Computed values

formula & space group & case & theory & Bader charge of the Pb atom in charge state +1 [e] & Bader charge of the Pb atom in charge state -1 [e] & Bader charge of the Pb atom in charge state -3 [e] \\
\hline
ferroelectric LiNbO3 & R3c & Pb on Nb's site & r2SCAN & 2.21 & 2.23 & 1.47 \\